First-principles data

tetragonal Zn2CuTi (P4/mmm) was studied in r²SCAN, where its imaginary part of the interband dielectric function at 0.5 eV equals 63, its imaginary part of the interband dielectric function at 0.75 eV equals 40, its imaginary part of the interband dielectric function at 1 eV equals 20, its imaginary part of the interband dielectric function at 1.25 eV equals 14, its imaginary part of the interband dielectric function at 1.5 eV equals 15 and its imaginary part of the interband dielectric function at 2 eV equals 14. Within r²SCAN, hexagonal Al3CoSc2 (P6_3/mmc) is found to have an imaginary part of the interband dielectric function at 3 eV of 14 and an imaginary part of the interband dielectric function at 5 eV of 10. Within r²SCAN, orthorhombic InPdSr (Pbcm) is found to have an imaginary part of the interband dielectric function at 3 eV of 5.5 and an imaginary part of the interband dielectric function at 5 eV of 4.2. rhombohedral La2PTe (R-3m) was studied in r²SCAN+rVV10, where its imaginary part of the interband dielectric function at 0.5 eV equals 10, its imaginary part of the interband dielectric function at 0.75 eV equals 3.9, its imaginary part of the interband dielectric function at 1 eV equals 11, its imaginary part of the interband dielectric function at 1.25 eV equals 3.6, its imaginary part of the interband dielectric function at 1.5 eV equals 1.8 and its imaginary part of the interband dielectric function at 2 eV equals 1.6. Ba3Zn2In2Ge4 (P-3m1) was studied in r²SCAN, where its imaginary part of the interband dielectric function at 0.5 eV equals 7.2, its imaginary part of the interband dielectric function at 0.75 eV equals 7.5, its imaginary part of the interband dielectric function at 1 eV equals 8.4, its imaginary part of the interband dielectric function at 1.25 eV equals 16, its imaginary part of the interband dielectric function at 1.5 eV equals 25 and its imaginary part of the interband dielectric function at 2 eV equals 15. Within r²SCAN, orthorhombic Al5Cu6 (Cmmm) is found to have an imaginary part of the interband dielectric function at 3 eV of 16 and an imaginary part of the interband dielectric function at 5 eV of 5.7. monoclinic BiY4Sb2Se (P2/m) was studied in r²SCAN+rVV10, where its imaginary part of the interband dielectric function at 3 eV equals 10 and its imaginary part of the interband dielectric function at 5 eV equals 10. Within r²SCAN, rhombohedral Al2CuZr (R-3m) is found to have an imaginary part of the interband dielectric function at 3 eV of 17 and an imaginary part of the interband dielectric function at 5 eV of 12. Within r²SCAN, rhombohedral Al4Rh3 (R-3m) is found to have an imaginary part of the interband dielectric function at 3 eV of 6.9 and an imaginary part of the interband dielectric function at 5 eV of 7.7. Within r²SCAN, tetragonal RhNiLaSbP (P4/nmm) is found to have an imaginary part of the interband dielectric function at 3 eV of 11 and an imaginary part of the interband dielectric function at 5 eV of 9.4. Within r²SCAN, tetragonal AgMnBaP (P4/nmm) is found to have an imaginary part of the interband dielectric function at 0.5 eV of 64, an imaginary part of the interband dielectric function at 0.75 eV of 31, an imaginary part of the interband dielectric function at 1 eV of 24, an imaginary part of the interband dielectric function at 1.25 eV of 12, an imaginary part of the interband dielectric function at 1.5 eV of 10 and an imaginary part of the interband dielectric function at 2 eV of 7.4. tetragonal Pd5LuAs (P4/mmm) was studied in r²SCAN, where its imaginary part of the interband dielectric function at 0.5 eV equals 11, its imaginary part of the interband dielectric function at 0.75 eV equals 14, its imaginary part of the interband dielectric function at 1 eV equals 19, its imaginary part of the interband dielectric function at 1.25 eV equals 27, its imaginary part of the interband dielectric function at 1.5 eV equals 38 and its imaginary part of the interband dielectric function at 2 eV equals 30.